We ran HSE06 hybrid DFT on C$_{8}$H$_{18}$Si$_{2}$ (#14) and found that its computed E$_{g}$ (direct) is 6.28 eV and its computed E$_{gap}$ with SO coupling is 6.28 eV. We ran r2SCAN shifted to the HSE06 gap on RuZnTeO$_{6}$ (#102) and found that its computed onset energy in excess of the band gap E$_{g}$ is 0.15 eV, its direct optical absorption onset E$_{onset}$ at 10 μm⁻¹ is 2.94 eV, its α at 589 nm (direct transitions only) is 0.00 per μm and its photovoltaic efficiency limit of a 0.5 μm film from direct optical transitions is 13.4 %. We ran r2SCAN+U on Mn$_{2}$SrF$_{6}$ (#12) and found that its convex hull distance ΔE$_{hull}$ is 39 meV/atom and its volumetric mass density is 3.63 g/cm3. We ran r2SCAN meta-GGA on SnAu$_{6}$Ba$_{12}$ (#204) and found that its density of states at the Fermi energy including spin-orbit interaction is 0.82 per eV per atom. We ran r2SCAN meta-GGA on ScCdTlF$_{6}$ (#74) and found that its Bader partial charge averaged over Tl sites is 0.91 e, its Bader partial charge averaged over Cd sites is 1.52 e, its Bader partial charge averaged over Sc sites is 2.25 e and its Bader partial charge averaged over F sites is -0.78 e. We ran r2SCAN meta-GGA on Pd2AuAl2 (Cmc21) and found that its computed energy gap is 0.00 eV. When Ga$_{4}$Cu$_{3}$PtY$_{2}$ (#115) is calculated with r2SCAN meta-GGA, the volume per atom is 17.1 Å³ per atom. We ran r2SCAN meta-GGA on La2CeCuS5 (Cmc21) and found that its volume per atom is 22.9 Å³ per atom.